Simulation summary

| formula | symmetry | theory | result |
|---|---|---|---|
| Zn3Ti3C | Fd-3m, cubic | r2SCAN | Ti local moment 0.20 μB; C local moment -0.04 μB |
| Mn2NiO6 | P-31m, trigonal | r2SCAN+U | Ni local moment -1.76 μB; Mn local moment 2.52 μB; O local moment -0.32 μB |
| Li3MnU3S8 | R-3m | r2SCAN | Mn local moment 4.36 μB; U local moment 2.16 μB |
| MnSe2Br | C2/m, monoclinic | r2SCAN+rVV10 | Mn local moment 3.21 μB; Br local moment 0.03 μB |
| NiBiPoO6 | P-31c, trigonal | r2SCAN+U | O local moment 0.00 μB |
| W3MnB4 | Pmm2 | r2SCAN | Mn local moment 2.52 μB |
| NpPb2S4 | Pbam, orthorhombic | r2SCAN+rVV10 | Np local moment 2.94 μB |
| Gd(C2O4)Cl·3H2O | P21/c | r2SCAN+rVV10 | Gd local moment 6.90 μB |
| thiospinel Cr2MgS4 | - | r2SCAN | Cr local moment 2.80 μB; S local moment -0.07 μB |
| OsLaRb2O6 | Fm-3m, cubic | r2SCAN | Os local moment 0.40 μB |
| Mn2VSe4 | C2/m | r2SCAN | Mn local moment 4.13 μB; V local moment 2.15 μB |
| Cr3MnCu2O8 | R-3m, rhombohedral | r2SCAN+U | Cu local moment -0.40 μB; Mn local moment 2.96 μB; Cr local moment 2.43 μB |